Cu9Al3Ge (P-42m) by r2SCAN → ⟨ε2^inter⟩ (λ = 800–2500 nm) 59.4, average C_abs/V of a small sphere in water (λ = 700–1350 nm) 3.2 μm² per μm³, average C_abs/V of a small sphere in water (λ = 400–700 nm) 12.9 μm² per μm³